Task: estimate the r²SCAN result for Ba2Ru2AsP (Imma).
Answer: formation energy -0.88 eV/atom

Task: estimate the r²SCAN result for the (110) face of Al2Co5Ti3 (P4/mmm) (slab thickness = 6.2 Å) (remark: doubtful).
Answer: electronic DOS in a window of about ±0.2 eV centered on the Fermi energy 0.602 states/eV per atom, spin polarization P close to the Fermi level -20.33 % and largest local spin magnetic moment μ_spin 1.374 Bohr magnetons

Task: estimate the r²SCAN+SOC result for AgAuCuIn2Sn (Pmm2) (remark: doubtful: it includes the strain energy of another functional's geometry).
Answer: E_mix (ref. Au2AgIn2Sn and Cu2AgIn2Sn, both P-4m2) 3.412 meV/atom

Task: estimate the r²SCAN result for the (100) face of BaLi2SiTe4 (I-42m) (slab thickness = 3.7 Å).
Answer: surface energy γ 0.33 J/m²

Task: estimate the r²SCAN+SOC result for the (001) face of PPdSc (Pnma) (slab thickness = 11.2 Å) (remark: doubtful: it includes the strain energy of another functional's geometry).
Answer: surface energy γ 1.88 J/m²

Task: estimate the r²SCAN+rVV10 result for Al8FeOs2Ru (Pm).
Answer: net magnetization 0.11 μ_B/atom

Task: estimate the HISS result for FHf9N5Zr3 (P-1) (two dopants in close proximity) (remark: doubtful: it includes the strain energy of another functional's geometry).
Answer: binding energy Eb of the defect pair (negative for attraction) -0.040 eV

Q: What does HSE give for Bi2C3N6 (R-3c)?
A: The mass per unit volume is 4.494 g/cm^3, the average nearest-neighbor distance ⟨dNN⟩ is 1.431 Å, the unit cell dimension a is 6.828 Å, the cell length c is 29.54 Å and the average distance from Bi to its 6 nearest neighbors is 2.445 Å.

Task: estimate the GGA-PBEsol result for ordered CrSn1.5Si0.5 (C2) (remark: not the ground state).
Answer: mass per unit volume 7.473 g/cm^3, average nearest-neighbor distance ⟨dNN⟩ 2.604 Å, unit cell dimension a 5.487 Å, lattice parameter b 8.986 Å, cell length c 5.024 Å and β (conventional cell) 118.9 deg

Task: estimate the GGA-PBEsol result for HfMg8Pb4Zr3 (I4/mmm).
Answer: polycrystalline longitudinal elastic wave velocity vl 4.266 km/s, shear sound speed (polycrystalline) 2.541 km/s and θD from the mean sound velocity 300.9 K

Task: estimate the CHGNet 0.3.0 (machine-learned potential) result for the (110) surface of Hf2MnRh (Fm-3m) (11.2 Å film).
Answer: surface energy γ 1.17 J/m²

Q: What does PET-OMat-S (machine-learned potential) give for the (001) face of AgAuTe (C2/m) (slab thickness = 11.1 Å)?
A: The surface energy γ is 0.20 J/m².

Q: What does r²SCAN give for the (001) face of La5RuTe4 (I4/m) (slab thickness = 6.4 Å)?
A: The surface energy γ is 0.46 J/m².

Q: What does HISS give for the neutral v_{Ga} defect in BFe6Ga2 (P31m) (27 atoms per supercell) (remark: doubtful)?
A: The net spin magnetic moment per cell is 49.37 Bohr magnetons.

Task: estimate the MACE-MPA-0 (machine-learned potential) result for the Pb_{Ta} defect in CGaTa2 MAX phase (P63/mmc) (sublattice concentration 1/16).
Answer: substitution energy 4.00 eV

Task: estimate the r²SCAN+rVV10 result for the As_{Se} defect in ordered Mg0.5Cd0.5Se (P-4m2) (sublattice concentration 1/16) (remark: doubtful: it includes the strain energy of another functional's geometry).
Answer: substitution energy 2.70 eV

Task: estimate the GGA-PBEsol result for the neutral v_{Sn} defect in CScSnZr (P-3m1) (32-atom supercell, referenced to the pure elements).
Answer: formation energy 2.34 eV

Q: What does DFT-LDA give for the Se_{P} defect in AsIn5P2Sb2 (Cm) (sublattice concentration 1/6) (remark: doubtful: it includes the strain energy of another functional's geometry)?
A: The substitution energy is -0.03 eV.

Task: estimate the GAM result for Ni substituting for Cu (site 2 of 2) in Y2Cu2Te (P-6m2) (1 in 12).
Answer: electronic DOS in a window of about ±0.4 eV centered on the Fermi energy 0.635 states/eV per atom

Task: estimate the r²SCAN result for a neutral Se-on-S antisite (site 5 of 7) in Nb2W2S7Se (P1) (24-atom cell).
Answer: electronic DOS in a window of about ±0.4 eV centered on the Fermi energy 0.448 states/eV per atom

Task: estimate the HSE result for the (100) face of BiIrS (Pca21) (slab thickness = 12.3 Å).
Answer: electron affinity χ 4.29 eV

Task: estimate the GGA-PBEsol result for a neutral Mg interstitial in Mg2Cd2S3Se (Cm) (32-atom cell).
Answer: calculated widest band gap in the vicinity of the Fermi level 0.703 eV and calculated energy separation between the highest filled and lowest empty states 0.525 eV

Q: What does AM05 give for Se substituting for Ti in rutile TiO2 (P42/mnm) (1 in 8)?
A: The calculated widest band gap in the vicinity of the Fermi level is 1.763 eV and the calculated energy separation between the highest filled and lowest empty states is 1.763 eV.
Measurements on undoped TiO2 (rutile, P42/mnm) find a band gap of 3.1 eV.

Task: estimate the r²SCAN result for As2LaSb4Y5 (P1).
Answer: V/N 29.0 Å^3/atom

Task: estimate the SevenNet-0 (machine-learned potential) result for the (11-20) face of BaCuO6Te (P312) (slab thickness = 10.3 Å).
Answer: surface energy γ 0.71 J/m²

Task: estimate the DFT-LDA result for Ti substituting for Nb (site 2 of 2) in NbRh (Pmma) (1 in 12) (remark: doubtful: it includes the strain energy of another functional's geometry).
Answer: substitution energy -0.31 eV

Q: What does LC-ωPBE give for the As_{O} defect in rhombohedral CuO2Sc (dopant: As, 12.5%)?
A: The calculated energy separation between the highest filled and lowest empty states is 5.255 eV, the net spin magnetic moment per cell is 1 Bohr magnetons and the largest local spin magnetic moment μ_spin is 0.322 Bohr magnetons.

Q: What does HISS give for the As_{S} defect in a sheet of S2Ta (sublattice concentration 1/24) (remark: doubtful: the cells may differ in a second way, such as a distortion that only some of them made, so their differences needn't come from the stated change)?
A: The workfunction is 5.66 eV.

Task: estimate the r²SCAN result for the Sn_{Al} defect in AlC2Ta2Ti (P63/mmc) (sublattice concentration 1/8).
Answer: substitution energy 0.76 eV

Task: estimate the r²SCAN result for the neutral Ga_{Pt} defect (site 2 of 4) in GaHf2Pt9 (P4/mmm) (24 atoms per supercell).
Answer: average outward movement of the atoms coordinating the defect site 0.005 Å and maximum atomic displacement in the host lattice 0.089 Å

Task: estimate the MACE-MPA-0 (machine-learned potential) result for As4Ga6PSb (P1).
Answer: bulk modulus K 49 GPa

Q: What does rVV10 give for an atomically thin sheet of HfSe2 (R-3m) (number of layers: 2)?
A: The E_vac − E_VBM is 5.66 eV.